| Formula | System | Theory | Remark | Result |
|---|---|---|---|---|
| gaseous OsS3 | name: osmium trisulfide | ωB97X-D3(BJ) | - | zero point energy (ZPE) 0.139 eV |
| gaseous AlH(nBu) | name: butylhydridoaluminium | ωB97X-D3(BJ) | - | zero point energy (ZPE) 3.498 eV |
| gaseous Mo(O2CH)2⁺ | quartet, cation of: bis(formato)molybdenum | ωB97X-D3(BJ) | - | zero point energy (ZPE) 1.316 eV |
| gaseous BCl(OEt) | name: chloro(ethoxo)boron | ωB97X-D3(BJ) | - | zero point energy (ZPE) 2.049 eV |
| gaseous InMe(hfac)⁺ | singlet, cation of: (hexafluoroacetylacetonato)(methyl)indium | ωB97X-D3(BJ) | - | zero point energy (ZPE) 2.842 eV |
| gaseous SbMe2(NHMe)⁺ | doublet, cation of: dimethyl(methylamido)antimony | ωB97X-D3(BJ) | - | zero point energy (ZPE) 3.465 eV |
| gaseous GeCl3(NEt2)⁻ | doublet, anion of: trichloro(diethylamino)germane | ωB97X-D3(BJ) | - | zero point energy (ZPE) 3.890 eV |
| gaseous Ru(PH3)⁺ | quartet, cation of: (phosphine)ruthenium | ωB97X-D3(BJ) | - | zero point energy (ZPE) 0.752 eV; ω_min (harmonic) 312 cm-1; maximum harmonic vibrational wavenumber 2538 cm-1 |
| gaseous Hf(MeCp)2 | name: bis(methylcyclopentadienyl)hafnium | ωB97X-D3(BJ) | a ground state's spin is unsure | zero point energy (ZPE) 6.095 eV |
| gaseous Al(allyl)Me2⁻ | doublet, anion of: (allyl)dimethylaluminium | ωB97X-D3(BJ) | the ion is at best metastable | zero point energy (ZPE) 3.723 eV |
| gaseous Ru(CO)3(PF3) | name: tricarbonyl(trifluorophosphine)ruthenium | ωB97X-D3(BJ) | - | zero point energy (ZPE) 0.977 eV |
| gaseous AlH2(SMe) | name: dihydrido(methanethiolato)aluminium | ωB97X-D3(BJ) | - | zero point energy (ZPE) 1.448 eV; ω_min (harmonic) 82 cm-1; maximum harmonic vibrational wavenumber 3174 cm-1 |